First-principles data

DFT (r2SCAN) predicts that a Zn atom (bonded to 4 O; 3.02 Å from the defect) at interstitial H (charge -1; as H on metal; nearest metals Zn at 1.6 Å, Ga at 2.1 Å, Ga at 2.4 Å, Zn at 3.0 Å and Zn at 3.1 Å) in Ga-Zn-O in the amorphous phase (Ga:Zn at. ratio 1:1) (remark: not checked against measurements; a learned potential made the glass; usually not the lowest form at this charge; without the cell's charged background, about 0.2 eV higher per unit of positive charge; with the core hole its sign may differ) has a ΔEB(Zn 1s, initial state) with respect to the pristine-film Zn average of -0.13 eV and a change in the atom's initial-state Zn 1s binding energy on introducing the defect of -0.19 eV. HSE06 on r2SCAN geometries predicts that an extra Ni atom in amorphous Zn2SiO4 (charge +2, Fermi level at mid-gap, mean over cells' lowest sites) (remark: not checked against measurements; a learned potential made the glass) has an insertion energy relative to an isolated Ni atom of -4.75 eV. r2SCAN+rVV10//rev-vdW-DF2 predicts that the reaction H2O* + I* → HI* + OH* on Mo(321) precovered with 6.3 I per nm² (1.11 nm² cell) (remark: not checked against measurements; an adsorbed state may be short-lived) has a reaction energy relative to isolated adsorbed species, without coadsorbate interactions of 0.71 eV. r2SCAN molecular dynamics predicts that the recoil ejection of C from the surface of free-standing single-layer graphene (22.07 eV recoil of the topmost C atom (3 C-C bonds to the surface) at 25° to the outward normal, random open azimuth, 3.91 nm² supercell, 0 K, one trajectory) has a change in potential energy ΔU at t = 35.94 fs of 17.31 eV and a change in potential energy ΔU at t = 44.63 fs of 17.28 eV. DFT (r2SCAN) gives CoSi in P213 (B20 structure, relaxed tension in the [111] direction) a smallest Christoffel matrix eigenvalue ρv² over all directions at 20% tensile strain of 23.2 GPa. DFT (r2SCAN) predicts that Ag on Ge's site in rutile GeO2 in P42/mnm (net spin 0 μB at charge +1 and 1 μB at charge 0, in a metastable form at charge +1) (remark: this method missed its lab check) has a charge-state transition level (+/0) referenced to the VBM of 0.23 eV and a charge-state transition level (+/0) under the CBM of 2.28 eV. r2SCAN ΔSCF on r2SCAN+rVV10 geometries gives an O atom (bonded to H and C) of intact adsorbed acetic acid on bare Pt(111) (coverage 0.94 per nm²) (remark: not checked against measurements) an O 1s BE shift (adsorbate-free surface WF added, ref. O bound to H and C in AcOH gas) of -1.34 eV, an initial-state part of the O 1s shift (relative to O bonded to H and C in gaseous AcOH, after adding the adsorbate-free surface's work function) of 1.55 eV and a final-state (screening) part of the O 1s shift (relative to O bonded to H and C in gaseous AcOH, after adding the adsorbate-free surface's work function) of -2.89 eV. r2SCAN on HSE06 geometries predicts that Al on Hf's site next to W on Hf's site in monoclinic HfO2 in P21/c (charge -1, spin 1, about C1 symmetry, nucleus: Hf with 7 O at 2.04 to 2.25 Å, 3.45 Å from the atom with the most spin) (remark: hardly checked against measurements for such a metal; the isotropic part lacks core polarization) has a ¹⁷⁷Hf isotropic hyperfine parameter a_iso of 7.27 MHz and a dipolar ¹⁷⁷Hf hyperfine coupling constant T (A∥ = a_iso + 2T) of 0.23 MHz.